DFT results

triclinic SnWO₄ (P1̄, No. 2) by r2SCAN+rVV10 => E_f -2.0 eV atom⁻¹ [expt.: SnWO4 (phase not stated): formation enthalpy -1163 kJ/mol (298 K)]
tetragonal NiPtAl₂Si₂ (P4̄m2, No. 115) by r2SCAN => E_f -0.7 eV atom⁻¹
double perovskite Cs2AgInF6 (Fm-3m) by r2SCAN => E_f -2.6 eV atom⁻¹
monoclinic (NO)(PF₆) (P2₁, No. 4) by r2SCAN+rVV10 => E_f -2.1 eV atom⁻¹